Crystal; Symmetry; Method; Result
In2GaAl3Sb6; C222; evGW@r²SCAN; theoretical minimum direct band gap 1.425 eV
FeGa2Al6; P-62m, hexagonal; DFT-HSE06; theoretical bandgap energy 0.00 eV